First-principles data

Compound	Space group	Functional	Nearest neighbours (La–N) [Å]	Nearest neighbours (La–O) [Å]	Nearest neighbours (La–S) [Å]
La₅O₂NS₄	C2/m	r²SCAN	2.35	2.37	2.82